Calculated properties

IrAgAc<sub>2</sub>O<sub>8</sub> in P-1 / r²SCAN / magnetic moment: 0.00 μB per atom
NbAgIn2 in P4/mmm / r²SCAN / field gradient Vzz (Nb): 0.22 ×10²¹ V/m² / field gradient's asymmetry (Nb): 0.00 / quadrupole coupling size (Nb): 1.71 MHz / highest NQR line (Nb): 0.286 MHz / field gradient Vzz (Ag): 9.11 ×10²¹ V/m² / field gradient's asymmetry (Ag): 0.00